Calculated properties

r2SCAN gives WCo2 (#227) a mass per unit volume of 13.59 g/cm³, a mean NN distance of 2.489 Å, a lattice parameter a of 6.656 Å and a mean bond length between the W site and its 16 nearest neighbours of 2.790 Å.
PBEsol predicts that PdNiGeSi (#31) has a volume of 13.9 Å3/atom.
HSE06 gives Mg2SiGeAs4 (#82) a volume of 24.1 Å3/atom.
PBEsol gives W6ZnSi (#200) a bulk resistivity at room temperature of 22.0 micro-ohm cm.